First-principles data

* InHBr2 in I4/mcm: DFT (PBEsol) heat of formation -0.55 eV/atom
* CoNi₂In in I4̄m2: SevenNet-l3i5 (machine-learned potential) (remark: doubtful: it relaxed to a cell whose proportions differ from the given one's by over 8%) heat of formation 0.03 eV/atom
* In₂AlSbAs₂ in Imm2: rev-vdW-DF2 (remark: doubtful: it includes the strain energy of another functional's geometry) heat of formation -0.20 eV/atom
* Hf₄MgC₂As in P6̄m2: PET-OMat-S (machine-learned potential) heat of formation -0.75 eV/atom
* Al₈P₅As₃ in Amm2: PET-OMat-S (machine-learned potential) heat of formation -0.57 eV/atom
* Rb₂AgRhCl₆ in Fm3̄m: SCAN (remark: doubtful: it includes the strain energy of another functional's geometry) heat of formation -1.41 eV/atom
* SnMoSSe₃ in Pm: r2SCAN+rVV10 heat of formation -0.44 eV/atom
* TiNbCd8 in P4/m: HSE06 hybrid DFT (remark: doubtful: it includes the strain energy of another functional's geometry) heat of formation 0.17 eV/atom
* Sn₄HgS₅ in R3̄m: DFT (PBEsol) heat of formation -0.37 eV/atom
* Li₂AuTaSe₂S₂ in Fmm2: PET-MAD-S 1.6 (machine-learned potential) heat of formation -0.95 eV/atom
* YB2C2 in P4/mbm: PET-MAD-S 1.6 (machine-learned potential) heat of formation -0.59 eV/atom
* LaSc₂ZnN in P4/mmm: DFT (PBEsol) heat of formation -0.82 eV/atom